Simulation summary

1. NbTe₂ in P6₃mc: r²SCAN+D4 (remark: the magnetic order is undecided) total magnetic moment per atom 0.00 μB/atom
2. As₂CaCu₄ in R-3m: rev-vdW-DF2 total magnetic moment per atom 0.00 μB/atom